compound	symmetry	theory	result
Nb2S4IBr3	Cm	r2SCAN+D4	formation enthalpy -0.81 eV/atom
TiSi2O6	C2/c	r2SCAN+rVV10	total magnetic moment per atom 0.00 μB per atom
Mg2Rh3Ge	P63/mmc	r2SCAN	calculated bandgap energy 0.00 eV
molybdenum(IV) oxybromide (MoOBr2)	C2/m	optB86b-vdW	formation enthalpy -1.16 eV/atom